DFT results

CsKSiSeS2 [C2/m], temp. 300 K by r2SCAN+rVV10 => phonon thermal conductivity 0.72 W/mK, lattice thermal conductivity without isotope scattering 0.73 W/mK, κ_lat (grain size 100 nm) 0.63 W/mK, lattice contribution to the thermal diffusivity 0.59 mm²/s, volumetric specific heat at constant volume 1.23 MJ/(m³ K), heat-capacity-weighted anharmonic linewidth-to-frequency ratio in percent 5.3
NdCrO3 [Pnma], at 600 K by r2SCAN+U => lattice thermal conductivity along the a axis 3.9 W/mK, b-direction phonon thermal conductivity kph 4.4 W/mK, lattice thermal conductivity κl in the c direction 4.6 W/mK
manganese thiogallate [P-42m], temp. 300 K by DFT (r2SCAN) => phonon thermal conductivity 15 W/mK, lattice thermal conductivity without isotope scattering 15 W/mK, κ_lat (grain size 100 nm) 7.2 W/mK, lattice contribution to the thermal diffusivity 8.9 mm²/s, volumetric specific heat at constant volume 1.71 MJ/(m³ K), heat-capacity-weighted anharmonic linewidth-to-frequency ratio in percent 0.76
Cu2InAlSe3S [P1], at 300 K by DFT (r2SCAN) => phonon thermal conductivity 4.8 W/mK, lattice thermal conductivity without isotope scattering 4.9 W/mK, κ_lat (grain size 100 nm) 2.0 W/mK, lattice contribution to the thermal diffusivity 2.8 mm²/s, volumetric specific heat at constant volume 1.73 MJ/(m³ K), heat-capacity-weighted anharmonic linewidth-to-frequency ratio in percent 2.8
Ba7Pt(BO3)6 [R-3], at 600 K by DFT (r2SCAN) => phonon thermal conductivity 0.94 W/mK, lattice thermal conductivity without isotope scattering 0.94 W/mK, κ_lat (grain size 100 nm) 0.86 W/mK, lattice contribution to the thermal diffusivity 0.38 mm²/s, volumetric specific heat at constant volume 2.46 MJ/(m³ K), heat-capacity-weighted anharmonic linewidth-to-frequency ratio in percent 5.9
La2NHTe [I-4m2], temp. 600 K by DFT (r2SCAN) => lattice thermal conductivity along the a axis 3.2 W/mK, b-direction phonon thermal conductivity kph 3.2 W/mK, lattice thermal conductivity κl in the c direction 1.3 W/mK
LaAg2O4 [C2/c], temp. 300 K by DFT (r2SCAN) => lattice thermal conductivity along the a axis 11 W/mK, b-direction phonon thermal conductivity kph 11 W/mK, lattice thermal conductivity κl in the c direction 11 W/mK
W(PO4)F [C2/c], temp. 600 K by r2SCAN+U => phonon thermal conductivity 1.8 W/mK, lattice thermal conductivity without isotope scattering 1.8 W/mK, κ_lat (grain size 100 nm) 1.7 W/mK, lattice contribution to the thermal diffusivity 0.68 mm²/s, volumetric specific heat at constant volume 2.69 MJ/(m³ K), heat-capacity-weighted anharmonic linewidth-to-frequency ratio in percent 5.5
nickel thiophosphate [C2/m], temp. 600 K by r2SCAN+rVV10 => lattice thermal conductivity along the a axis 6.4 W/mK, b-direction phonon thermal conductivity kph 5.8 W/mK, lattice thermal conductivity κl in the c direction 1.6 W/mK
Zn2SnGeN4 [Pmn21], at 300 K by DFT (r2SCAN) => lattice thermal conductivity along the a axis 47 W/mK, b-direction phonon thermal conductivity kph 39 W/mK, lattice thermal conductivity κl in the c direction 47 W/mK
RaAc2PtO5 [P4/mbm], at 600 K by DFT (r2SCAN) => lattice thermal conductivity along the a axis 1.5 W/mK, b-direction phonon thermal conductivity kph 1.5 W/mK, lattice thermal conductivity κl in the c direction 1.6 W/mK
LiUO2(BO3) [P2_1/c], temp. 300 K by DFT (r2SCAN) => phonon thermal conductivity 3.2 W/mK, lattice thermal conductivity without isotope scattering 3.2 W/mK, κ_lat (grain size 100 nm) 2.3 W/mK, lattice contribution to the thermal diffusivity 1.4 mm²/s, volumetric specific heat at constant volume 2.27 MJ/(m³ K), heat-capacity-weighted anharmonic linewidth-to-frequency ratio in percent 2.6